Calculated properties

crystal & symmetry & case & theory & result \\
\hline
In2TeS4 & I4/m, No. 87 & - & r2SCAN+rVV10 & smallest vertical gap to the next band up among states near the conduction band edge 0.93 eV; smallest principal value of the conduction-band effective mass tensor 0.31 m₀; heaviest principal electron mass 0.33 m₀; energy separation between the CBM and the opposite-spin conduction band edge 0.00 eV; energy separation to the next conduction band at the CBM 1.13 eV; smallest energy separation to the next band among states near the valence band maximum 0.36 eV \\
Hf8N5 & P-4m2, No. 115 & - & DFT (r2SCAN) & modulus of rigidity 91 GPa; E 240 GPa \\
PtNiLa3 & P21/m, No. 11 & (201) face, non-spin-polarized & DFT (r2SCAN) & E_surf 0.7 J m-2 \\
Pt2ReSc8 & C2/m, No. 12 & - & DFT (r2SCAN) & magnetization M 0.0 μ_B/atom \\